Computed values

| Crystal | System | Theory | Remark | Passivation reaction energy (negative if exothermic) exchanging atoms with rhombohedral Sb and Ge (Fermi level at mid-gap of Ge) [eV] |
|---|---|---|---|---|
| a Ge dangling bond (backed by two Ge and one O) with Sb in place of the Ge near the interface of HfO2 on Ge(001) | 0.3 Å into the Ge from interface 2, the lower (001) face of Ge against HfO2 | DFT-HSE06 | one site in one model; not checked against measurements | -0.39 |